Calculated properties

With HSE06 + one-dimensional multiphonon theory, we obtain for the point defect Ni_Sn in rutile SnO2 (N↑ − N↓ equivalent to 3 μB at q = -1 and 2 μB at q = -2) (remark: the spin is unsure; other routes probably dominate; such values missed their lab check badly, and real capture can be far faster) a direct MPE hole capture cross section at 150 K (initial charge -2) of 3e-18 cm², a direct MPE hole capture cross section at 450 K (initial charge -2) of 8.1e-18 cm², a hole capture coefficient Cp at 300 K by direct multiphonon capture, initial charge state -2 of 3.5e-11 cm³/s and an Ea(σp) near 300 K, q = -2 before capture of 0.04 eV.